{"compound": "Ca₃Gd₂Al₉", "space_group": "R3m, no. 160", "method": "PBE+U", "theoretical gap between occupied and unoccupied bands at the sampled k-points (may overestimate the band gap, reported as 0 below 0.1 eV) [eV]": 0.00}
{"compound": "Y₃Fe₁₃Si₂", "space_group": "P6/mmm, no. 191", "method": "PBE", "theoretical gap between occupied and unoccupied bands at the sampled k-points (may overestimate the band gap, reported as 0 below 0.1 eV) [eV]": 0.00}